MgScZr2N (space group P4/mmm, No. 123) / PET-MAD-S 1.6 (machine-learned potential) / Hill-averaged shear modulus G_H 65.44 GPa / E_Hill 166.5 GPa / elastic stiffness constant C11 207.8 GPa / elastic stiffness constant C12 96.63 GPa / elastic stiffness constant C13 83.24 GPa / elastic stiffness constant C33 165.9 GPa
TaNb3C2Sb2 (space group P3m1) / r2SCAN / density of states within about 0.2 eV of the Fermi energy 0.486 states/eV per atom
Na2Li2CaP2 (space group R-3m, No. 166), -1.6% uniaxial strain along [1-100] / PBEsol (remark: doubtful) / ε_s 16
K2Ba2BiSb (space group P-4m2) / PBEsol / formation energy -0.7 eV atom⁻¹
RbIF6 (space group R-3), on the lattice of CsIF6 / PBEsol (remark: without LO-TO splitting) / highest Γ-point phonon frequency 555 1/cm
Ca2GeSe3 (space group P-3m1, No. 164), on the lattice of Ca2SnSe3 / DSH / computed band gap 2.4 eV
PtSiS (space group Pca21, No. 29), at 10 GPa / r2SCAN / unit-cell parameter a 5.694 angstrom / length of lattice vector b 5.772 angstrom / c 5.643 angstrom / calculated density 9.139 g/cc / average nearest-neighbor distance 2.240 angstrom / shortest S–neighbor distance in the first coordination shell 2.189 angstrom
CaGeS2 (space group Pm, No. 6), on the lattice of CaGeSe2 / PBEsol / average nearest-neighbor distance 2.580 angstrom / mean distance between the sulfur site and the 6 closest atoms 2.904 angstrom
K2HfH6 (space group P-62m, No. 189) / BLYP / ε_s 8
NaLaSeS (space group C2/m, No. 12) / mBEEF / mean atomic volume 27 A^3/atom
Ba2ScAgO4 (space group P4/mmm, No. 123) / LDA / computed band gap 1.9 eV
ScInTeS5 (space group P1) / HSE06 / computed band gap 2.7 eV